## tetragonal Sr2Pt3AlSi4 (strontium platinum aluminum silicide) (P-4m2, tetragonal)
r2SCAN meta-GGA results
reflectivity at 450 nm: 38 %
reflectivity at 550 nm: 47 %
reflectivity at 633 nm: 59 %
reflectivity at 650 nm: 61 %

## tetragonal intermetallic La4RuBi2 (I4/mmm, tetragonal)
r2SCAN+rVV10 results
reflectivity at 450 nm: 45 %
reflectivity at 550 nm: 43 %
reflectivity at 633 nm: 40 %
reflectivity at 650 nm: 40 %

## monoclinic intermetallic TaAl (P2_1/m, monoclinic)
r2SCAN meta-GGA results
reflectivity at 450 nm: 49 %
reflectivity at 550 nm: 49 %
reflectivity at 633 nm: 52 %
reflectivity at 650 nm: 53 %

## tetragonal DyIr2Si2 (dysprosium iridium silicide) (I4/mmm, tetragonal)
r2SCAN meta-GGA results
reflectivity at 450 nm: 44 %
reflectivity at 550 nm: 46 %
reflectivity at 633 nm: 51 %
reflectivity at 650 nm: 52 %

## Ca2Pd5Au12 (R-3m)
r2SCAN meta-GGA results
reflectivity at 450 nm: 53 %
reflectivity at 550 nm: 53 %
reflectivity at 633 nm: 58 %
reflectivity at 650 nm: 58 %

## trigonal intermetallic MgZrPd2Zn2 (P-3m1, trigonal)
r2SCAN meta-GGA results
reflectivity at 450 nm: 50 %
reflectivity at 550 nm: 48 %
reflectivity at 633 nm: 52 %
reflectivity at 650 nm: 56 %

## monoclinic intermetallic Mg8RhPd2 (C2/m, monoclinic)
r2SCAN meta-GGA results
reflectivity at 450 nm: 65 %
reflectivity at 550 nm: 62 %
reflectivity at 633 nm: 73 %
reflectivity at 650 nm: 74 %

## CaMg7Ni5 (Imm2)
r2SCAN meta-GGA results
reflectivity at 450 nm: 60 %
reflectivity at 550 nm: 52 %
reflectivity at 633 nm: 61 %
reflectivity at 650 nm: 62 %

## tetragonal LaMgRhGe2 (lanthanum magnesium rhodium germanide) (I-4m2, tetragonal)
r2SCAN meta-GGA results
reflectivity at 450 nm: 44 %
reflectivity at 550 nm: 48 %
reflectivity at 633 nm: 48 %
reflectivity at 650 nm: 49 %

## monoclinic intermetallic MgSn2Bi (P2_1/m, monoclinic)
r2SCAN+rVV10 results
reflectivity at 450 nm: 71 %
reflectivity at 550 nm: 76 %
reflectivity at 633 nm: 75 %
reflectivity at 650 nm: 75 %

## trigonal YMgCu2Si2 (yttrium magnesium copper silicide) (P-3m1, trigonal)
r2SCAN meta-GGA results
reflectivity at 450 nm: 45 %
reflectivity at 550 nm: 44 %
reflectivity at 633 nm: 47 %
reflectivity at 650 nm: 47 %

## rhombohedral intermetallic YScPd4Zn2 (R-3m, rhombohedral)
r2SCAN meta-GGA results
reflectivity at 450 nm: 35 %
reflectivity at 550 nm: 48 %
reflectivity at 633 nm: 50 %
reflectivity at 650 nm: 54 %